Computed values

In2ZnAg9 (space group P4/mmm) | r2SCAN | average net Bader charge per Ag atom -0.13 e | average net Bader charge per Zn atom 0.32 e | average net Bader charge per In atom 0.44 e